Computed values

Within DFT (PBEsol), Rh8CuNi [P4/mmm, tetragonal] (at a pressure of 16 GPa) (remark: doubtful: two programs disagree under PBEsol) is found to have an absorption index k at 589 nm of 6.016.
P4Se2S3 [C2/c] was studied in r2SCAN+rVV10 (remark: doubtful), where its absorption index k at 589 nm equals 0.819.
Within r2SCAN meta-GGA, FeAs [I4_1md, tetragonal] (remark: doubtful: two programs disagree under PBEsol) is found to have an absorption index k at 589 nm of 3.099.
WSn2O6 [P42/mnm] was studied in DFT (PBEsol) (remark: doubtful), where its absorption index k at 589 nm equals 1.178.
Sr2Ca2AsBiO [I4mm, tetragonal] (biaxial ε∥ = +3%, (110) plane) was studied in HLE17 (remark: doubtful), where its absorption index k at 589 nm equals 0.373.
CdHg3MgSe5 [Imm2, orthorhombic] (at a pressure of 3 GPa) was studied in r2SCAN meta-GGA (remark: doubtful), where its absorption index k at 589 nm equals 0.478.
Within r2SCAN meta-GGA, Nb3MoC2N2 [P3m1] (remark: doubtful: two programs disagree under PBEsol) is found to have an absorption index k at 589 nm of 2.194.
NiV2Si2 [P4/mbm, tetragonal] was studied in DFT (PBEsol) (remark: doubtful: two programs disagree under PBEsol), where its absorption index k at 589 nm equals 2.901.
CuPtCo2O4 [P2/m] was studied in DFT (PBEsol) (remark: doubtful: two programs disagree under PBEsol), where its absorption index k at 589 nm equals 2.614 and its absorption index k at 193 nm equals 1.688.
Within DFT (PBEsol), TiCoSi [Pnma] (+2% uniaxial strain along [100]) (remark: doubtful: two programs disagree under PBEsol) is found to have an absorption index k at 589 nm of 3.527.
InGa3AsSb3 [Amm2, orthorhombic] (with the lattice vectors of InAl3AsSb3) was studied in HSE06 hybrid DFT (remark: doubtful), where its absorption index k at 589 nm equals 1.134.
Within r2SCAN meta-GGA, A15 Mo3Si [Pm-3n] (+3% biaxial strain in the (001) plane) (remark: doubtful: two programs disagree under PBEsol) is found to have an absorption index k at 589 nm of 3.713.
Cd4ZnS5 [I-4m2] (-1.6% biaxial strain in the (001) plane) was studied in DFT (PBEsol) (remark: doubtful), where its absorption index k at 589 nm equals 0.264.
BiNbO4 [C2/c, monoclinic] was studied in LAK, where its absorption index k at 589 nm equals 0.000.
Ti2WMoS8 [Pmm2, orthorhombic] was studied in rev-vdW-DF2 (remark: doubtful), where its absorption index k at 589 nm equals 0.647.
Cd3HgS3Se [P4/mmm] was studied in DFT-LDA (remark: doubtful), where its absorption index k at 589 nm equals 0.281.